Simulation summary

- HfS3 (P21/m), +1.5% [010] uniaxial strain: r2SCAN+D3(BJ) (remark: without LO-TO splitting) highest optical phonon frequency at Γ 534 cm⁻¹ [experiment: unstrained HfS3 (ZrSe3 type, P21/m): highest zone-centre phonon = 525 cm⁻¹ (Bu mode, S-S pair stretch, infrared transmission)]
- ω-Nb (P6/mmm), +3% uniaxial strain along [1-100], other dimensions held: PET-OMAD-S (machine-learned potential) (remark: without LO-TO splitting) highest optical phonon frequency at Γ 168 cm⁻¹